Calculated properties

According to CHGNet 0.3.0 (machine-learned potential), ordered Ge1.5Si1.5C (space group No. 25) (-3.6% [001] uniaxial strain, lateral dimensions fixed) (remark: doubtful: it relaxed to a cell whose proportions differ from the given one's by over 8%) has a strain energy per atom of 12.59 meV/atom and a stress along the uniaxial loading direction (positive for tension) of -7.376 GPa.
At the r²SCAN+D3(BJ) level, HfTe (space group No. 129) (+1.2% (001) biaxial strain) shows a D(E) averaged from about 0.2 eV below to about 0.2 eV above E_F of 0.544 states/eV per atom, a Fermi-surface average of v_F of 3.282 10⁵ m/s, a strain energy per atom of 4.956 meV/atom and an average of the two in-plane principal stresses (tension taken as positive) of 2.608 GPa.